AuSn (#166) by HSE06 (remark: doubtful: it includes the strain energy of another functional's geometry) → total-energy difference E − E_P63/mmc 82.57 meV per atom
MoCo (#123), biaxial ε∥ = -1%, (001) plane by TPSS → atomic volume 12.6 Å³/atom
V4WC4 (I4/m) by SG4 → formation energy -0.50 eV per atom
Mg2Al2S3Te2 (P-3m1), -2.4% biaxial strain in the (0001) plane, other dimensions held by rVV10 (remark: without LO-TO splitting) → top zone-centre optical mode 552 1/cm